[DFT-PBEsol] InIr2O6 in P-31m, No. 162, (11-20) slab, 7.7 Å film (remark: doubtful: the cells may differ in a second way, such as a distortion that only some of them made, so their differences needn't come from the stated change): mean density of states in a window of roughly ±0.2 eV centred on EF = 0.557 states/eV per atom, max. atomic spin moment ms = 0.000 μB
[DFT (LDA)] AlGa3La in I4mm, No. 107, (100) slab, 11.2 Å film: mean density of states in a window of roughly ±0.2 eV centred on EF = 0.341 states/eV per atom